## β-Si3N4, (Si(N) + V(N)) complex, first N site 3-coordinate by Si, mean 1.73 Å, second N site 3-coordinate by Si, mean 1.74 Å, spin-only moments 0 μB (charge 0) and 1 μB (charge -1), charge -1 in a higher-lying local minimum
HISS results
remark: one charge is never the lowest (negative U); such values missed their lab check
classical (Franck-Condon) emission energy for radiative electron capture at charge 0: 1.50 eV
E_abs for electron photoemission to the conduction band from q = -1 (vertical): 3.09 eV
vertical emission energy for radiative hole capture at charge state -1: 3.54 eV
vertical absorption energy for exciting a valence band electron to the defect at charge 0: 5.12 eV

## baddeleyite-type HfO2, (F(O) + V(O)) complex, 4-fold Hf-coordinated O site (mean distance 2.20 Å) and 3-fold Hf-coordinated O site (mean distance 2.08 Å), total magnetic moment 1 μB for q = 0 and 0 μB for q = -1
HSE06 results
remark: the host also self-traps holes; such energies were too low in their lab check
vertical emission energy for radiative hole capture at charge state -1: 4.67 eV

## diamond cubic Si (space group Fd-3m, cubic), Y(Si), M_tot = 1 μ_B at q = 0, M_tot = 0 μ_B at q = -1
HISS results
remark: such values missed their lab check
classical (Franck-Condon) emission energy for radiative electron capture at charge 0: 0.56 eV
E_abs for electron photoemission to the conduction band from q = -1 (vertical): 0.80 eV
vertical emission energy for radiative hole capture at charge state -1: 0.62 eV
vertical absorption energy for exciting a valence band electron to the defect at charge 0: 0.86 eV

## 4H-SiC, C(i), M_tot = 1 μ_B at q = -1, M_tot = 0 μ_B at q = -2
DD-r2SCAN results
remark: such values missed their lab check
classical (Franck-Condon) emission energy for radiative electron capture at charge -1: 0.13 eV
E_abs for electron photoemission to the conduction band from q = -2 (vertical): 1.07 eV
vertical emission energy for radiative hole capture at charge state -2: 2.43 eV
vertical absorption energy for exciting a valence band electron to the defect at charge -1: 3.37 eV